Computed values

crystal  symmetry  case  functional  result  measured
Fe2Ga3Al3  P2/m, No. 10  under biaxial strain of +1% in the (001) plane  PET-OMat-S (machine-learned potential)  energy relative to the unstrained cell 1.854 meV/atom; mean in-plane stress, positive in tension 1.849 GPa  -
HgAlO2  R-3m, No. 166  at 2 GPa  rVV10  calculated band gap 0.00 eV  -
Zn2SeS  P3m1  +2% uniaxial strain along [11-20]  PET-OMat-S (machine-learned potential)  energy relative to the unstrained cell 2.149 meV/atom; uniaxial stress, positive in tension 1.540 GPa  -
Mg2CdZnO4  Pm, No. 6  +1.6% equibiaxial strain in (001), other strain components zero  revPBE+D3(BJ)  calculated smallest direct gap 1.257 eV  -
Ba2ZrTe4  I4/mmm, No. 139  under biaxial strain of -1.6% in the (001) plane  PET-OMat-S (machine-learned potential)  volume 38.7 Å³ per atom  -
CsHgAs3O6  R3, No. 146  -  PBE0@PBE  calculated smallest direct gap 3.797 eV  -
Sn3SSe5  P3m1, No. 156  under biaxial strain of +1% in the (0001) plane  SevenNet-0+D3(BJ) (machine-learned potential)  volume 24.5 Å³ per atom  -
In2ClI  Amm2, No. 38  under biaxial strain of +2.4% in the (001) plane  LDA (VWN)  mean electron mass 0.27 electron masses  -
MgZnO2  Pmn21  -  AM05  volume 12.0 Å³ per atom  -
hafnium carbide (HfC)  Fm-3m, No. 225  at the lattice parameters of NbC  DFT-PBE  bulk modulus 378 GPa  unstrained HfC (rock salt, Fm-3m): bulk modulus 243 GPa (single crystal, from measured single-crystal elastic constants)
InAlMgO4  R3m  +4.5% shear strain between [11-20] and [0001]  HSE06+D4  calculated band gap 4.00 eV  -
Ga4Te2SeS  P3m1, No. 156  P3m1 atomic arrangement with 25% mixed pairs  PBE+D3(BJ)  calculated band gap 0.46 eV  -
antimony trisulfide (Sb2S3)  -  ultrathin sheet, uniaxial strain of +4.8% parallel to the shortest primitive vector, no Poisson relaxation  DFT-PBEsol  ionization potential 5.86 eV  -
GeSiCSn  R3m  -  rev-vdW-DF2  density of states within about 0.2 eV of the Fermi level 0.194 states/eV per atom  -
CuBiOTe  P4/nmm, No. 129  +2% equibiaxial strain in (100), other strain components zero  DFT-PBEsol  calculated band gap 0.00 eV  unstrained CuBiOTe (P4/nmm): optical gap 0.4 eV (optical absorption)
InAlSb2  R3m, No. 160  under uniaxial strain of -2% in the [0001] direction  DFT-PBE  lowest optical phonon at the zone centre (negative if imaginary) 39.35 cm⁻¹  -